Calculated properties

monoclinic K2Na2GeO4 (space group C2/m) by SevenNet-l3i5+D3(BJ) (machine-learned potential) -> K0 47 GPa
orthorhombic YSc6AlN8 (yttrium scandium aluminum nitride) (space group Cmmm) by PET-MAD-S 1.6 (machine-learned potential) -> K0 193 GPa
cubic CsKSe (cesium potassium selenide) (space group F-43m) by PET-OMat-S+D3(BJ) (machine-learned potential) -> K0 15 GPa
orthorhombic B4PAsSb2 (space group Pmm2) by DFT-LDA -> K0 129 GPa
rhombohedral ZrTeHCl (space group R3m) by SevenNet-0+D3(BJ) (machine-learned potential) -> K0 36 GPa
tetragonal intermetallic La3Ga2 (space group I4/mmm) by r2SCAN meta-GGA -> K0 36 GPa
tetragonal MgCuN (magnesium copper nitride) (space group P4_2/mmc) by MACE-MPA-0 (machine-learned potential) -> K0 109 GPa
ZnCd3SSeTe2 (space group Cm) by GGA-PBEsol -> K0 50 GPa
MgAgIn (space group F-43m) by optPBE-vdW -> K0 48 GPa
hexagonal Nb4TiCN4 (space group P-6m2) by PET-OMat-S (machine-learned potential) -> K0 287 GPa
tetragonal WVSi2 (tungsten vanadium silicide) (space group P4mm) by PET-OMAD-S (machine-learned potential) -> K0 205 GPa
trigonal MoTiSiC3 (space group P3m1) by MACE-MPA-0 (machine-learned potential) (remark: doubtful: the cell is unstable against strain in DFT) -> K0 156 GPa
tetragonal intermetallic ZrTiPt (space group P4/nmm) by PET-OMat-S (machine-learned potential) -> K0 142 GPa
rhombohedral La2NiTe (lanthanum nickel telluride) (space group R-3m) by GGA-PBEsol -> K0 59 GPa
Cs2HgF5 (space group P4/mmm) by GGA-PBEsol -> K0 17 GPa
MgCd2ZnSTe3 (space group Amm2) by GGA-PBEsol -> K0 44 GPa